DFT results

According to DD-r2SCAN, Sb on N's site in wurtzite AlN (P63mc) (in its lowest form at each charge) (remark: not checked against measurements) has a (+1/0) CTL above the VBM of 2.52 eV, a pressure coefficient of the (+1/0) charge transition level with respect to the valence band edge of 11 meV/GPa and a pressure coefficient of the energy separation from the (+1/0) level up to the CBM of 33 meV/GPa. According to r2SCAN with HSE06 band edges, Cr_Si in 4H-silicon carbide (P63mc) (substitutional site 2b, coordination number 4 with C ligands, mean bond length at the site 1.89 Å) (remark: less sure for a partly filled d or f shell; a charge may not be stable; the host's gap may be too narrow; this method missed its lab check) has a (+2/+1) CTL above the VBM of 0.10 eV and a (+2/+1) CTL below the CBM of 3.04 eV. According to HSE, a nearest-neighbor Mn_Ga–v_Ga pair in GaN (gallium nitride) (spin state with total moment 1 μB for defect charge +2 and 2 μB for defect charge +1) (remark: the spin is unsure; may be a broken-symmetry spin state) has a (+2/+1) CTL above the VBM of 0.55 eV and a (+2/+1) CTL below the CBM of 2.66 eV. According to HSE06 + a hydrogenic model with r2SCAN's band mass, Se on As's site in CuAu-ordered GaAlAs2 (P-4m2) (an ordered alloy) (remark: this method missed its lab check) has a (+1/0) CTL above the VBM of 1.83 eV and a (+1/0) CTL below the CBM of 0.02 eV. At the DD-r2SCAN level, interstitial Fe in beta-Si3N4 (P63/m) (net spin 3 μB at charge -1 and 2 μB at charge -2, in a metastable form at charge -1) shows a (-1/-2) CTL above the VBM of 5.09 eV and a (-1/-2) CTL below the CBM of 1.86 eV. According to r2SCAN with HSE06 band edges, interstitial Ag in bixbyite In2O3 (Ia-3) (remark: a lower state may be missing; less sure for a partly filled d or f shell; the host's gap may be too narrow) has a (+2/+1) CTL above the VBM of 0.89 eV and a (+2/+1) CTL below the CBM of 1.72 eV. At the G0W0 from r2SCAN + r2SCAN relaxation energies level, Sn on Ba's site in tetragonal BaTiO3 (P4mm) (remark: the perfect host is probably unstable at 0 K; a charge may not be stable; the host's gap is unsure; not converged with the cell's size; not checked against measurements) shows a (+2/+1) CTL above the VBM of 1.31 eV and a (+1/0) CTL above the VBM of 1.33 eV. According to HSE, W on Hf's site in HfZrO4 (Pc) (net spin 2 μB at charge 0 and 3 μB at charge -1) has a (0/-1) CTL above the VBM of 4.74 eV and a (0/-1) CTL below the CBM of 0.88 eV. At the r²SCAN level, a nearest-neighbor H_i–O_i pair in low quartz (silica) (lowest-energy configuration for each charge state) (remark: not checked against measurements) shows a (0/-1) CTL above the VBM of 2.01 eV, a pressure coefficient of the (0/-1) charge transition level with respect to the valence band edge of 21 meV/GPa and a pressure coefficient of the energy separation from the (0/-1) level up to the CBM of 72 meV/GPa. At the DD-RSH-CAM level, Rh on In's site in ZnInGaO4 (R3m) (remark: less sure for a partly filled d or f shell; the carriers may be the host's own; a charge may not be stable; the host's gap may be too wide) shows a (+4/+2) CTL above the VBM of 0.70 eV and a (+4/+2) CTL below the CBM of 3.76 eV. At the G0W0 from r2SCAN + r2SCAN relaxation energies level, Rh_Si in Si (silicon) (remark: not converged with the cell's size; less sure for a partly filled d or f shell; a charge may not be stable; not checked against measurements) shows a (0/-1) CTL above the VBM of 1.18 eV. In the lab, Si (Fd-3m) shows a defect level below the conduction band of 0.32 eV (single crystal, for Rh, acceptor, substitutional, quenched sample). According to r2SCAN+rVV10 + SOC, Zr on W's site beside a vacancy of Se in free-standing monolayer 2H-WSe2 (remark: such values missed their lab check) has a (0/-1) CTL above the VBM of 0.38 eV, a (0/-1) CTL below the CBM of 1.03 eV, a (0/-1) transition level referenced to vacuum of -4.70 eV, a (-1/-2) CTL above the VBM of 1.22 eV, a (-1/-2) CTL below the CBM of 0.19 eV and a (-1/-2) transition level referenced to vacuum of -3.87 eV. At the HSE level, Mo on Ge's site in cristobalite-like GeSe2 (I-42d) (remark: less sure for a partly filled d or f shell; the host's gap may be too narrow) shows a (+1/0) CTL above the VBM of 0.82 eV and a (+1/0) CTL below the CBM of 1.66 eV. At the r2SCAN+rVV10 with HSE06 band edges level, Fe_Cd in wurtzite cadmium sulfide (remark: less sure for a partly filled d or f shell; this method missed its lab check) shows a (+1/0) CTL above the VBM of 1.17 eV and a (+1/0) CTL below the CBM of 1.06 eV. According to r²SCAN, P_O in sapphire (alumina) (spin state with total moment 1 μB for defect charge +4 and 0 μB for defect charge +3) (remark: it has rearranged away from the named sites; an unsure charge correction; this method missed its lab check) has a (+4/+3) CTL above the VBM of 2.25 eV and a (+4/+3) CTL below the CBM of 4.91 eV. At the r2SCAN+rVV10 + SOC level, S on Ge's site in free-standing monolayer GeS (puckered) (remark: an unsure charge correction; such values missed their lab check) shows a (+2/+1) CTL above the VBM of -0.37 eV, a (+2/+1) CTL below the CBM of 2.33 eV and a (+2/+1) transition level referenced to vacuum of -5.71 eV.